{"formula": "hexagonal tricobalt nitride", "case": "H_N, 1 in 6", "xc": "WC", "remark": "doubtful: it includes the strain energy of another functional's geometry", "substitution energy [eV]": 0.55}
{"formula": "AgSe2O5", "sg": "No. 2", "case": "Zn_Ag, 1 in 4", "xc": "r²SCAN+D3(BJ)", "substitution energy [eV]": -2.63}
{"formula": "ZnIn2VO6", "sg": "P1", "case": "Se substituting for O (site 3 of 6), 1 in 18", "xc": "r²SCAN", "substitution energy [eV]": 3.45}
{"formula": "Cu2HgSiS4", "sg": "No. 31", "case": "Sb_S (site 3 of 3), 1 in 16", "xc": "MACE-MPA-0 (machine-learned potential)", "substitution energy [eV]": 1.52}